When NbW7 in P4/mmm is calculated with hybrid DFT (HSE06), the volume is 16.0 Å³/atom.